{"compound": "α-quartz SiO2(0001) (9.7 geminal silanols per nm²) with 6.3 OH per nm² replaced by F", "system": "one impact of a neutral 50 eV Ar atom, incident along the normal, aimed at a point 0.1 Å from the highest Si atom, on a line that passes 1.10 Å from F 0.1 Å above the top and 1.50 Å from O 0.4 Å below the top, slab at 0 K, depths below the host's highest atom, negative above it", "method": "r²SCAN molecular dynamics", "remark": "one trajectory, not a mean", "projectile kinetic energy Ek at time 27.9 fs [eV]": 3.21, "projectile kinetic energy Ek at time 47 fs [eV]": 2.22, "projectile kinetic energy Ek at time 68 fs [eV]": 1.55, "projectile kinetic energy Ek at time 92 fs [eV]": 1.27, "projectile kinetic energy Ek at time 141.5 fs [eV]": 1.31, "projectile kinetic energy Ek at time 165.5 fs [eV]": 1.30}
{"compound": "monoclinic HfO2", "system": "nitrogen-titanium pair (N_i–Ti_Hf), spin-polarized, total moment 1 μB at charge state 0 and 0 μB at charge state -1", "method": "HISS", "remark": "one charge is never the lowest (negative U); this method missed its lab check", "(1−/0) acceptor level above the valence band [eV]": 3.14, "(1−/0) acceptor level below the conduction band [eV]": 3.44}